Calculated properties

| Compound | Symmetry | System | Theory | Remark | E_f [eV/atom] | experiment |
|---|---|---|---|---|---|---|
| intermetallic PdFe2Pt4Ni5 | Pmm2, orthorhombic | - | MACE-MPA-0 (machine-learned potential) | - | -0.14 | - |
| TaTiN2 | Cm | - | PBE | doubtful: it includes the strain energy of another functional's geometry | -1.01 | - |
| Al3AsSb2 | Cm, monoclinic | - | PET-OMat-S (machine-learned potential) | - | -0.24 | - |
| TaNbC2 (tantalum niobium carbide) | P-6, hexagonal | - | PET-OMAD-S (machine-learned potential) | - | -0.16 | - |
| SbVS4 | - | sheet | PBE | - | -0.48 | - |
| hexagonal NiS | - | - | PW91 | doubtful: it includes the strain energy of another functional's geometry | -0.28 | formation enthalpy -92.8 kJ/mol (NiAs type, 298 K) |
| Co3Au3Al2 | Fmmm | - | optB86b-vdW | doubtful: it includes the strain energy of another functional's geometry | -0.11 | - |
| MgPb5Se3Te3 | P3m1 | - | r2SCAN+SOC | - | -0.48 | - |